Compound  Symmetry  System  Theory  Workfunction [eV]
yttrium germanide (Y₅Ge₃)  P6₃/mcm  (101̄0) surface, terminated by Y over Y and Ge  r2SCAN  2.93
Zr₄PSe₅  C2/m  (201) surface, terminated by Se over Se, Zr and Zr  r2SCAN  5.16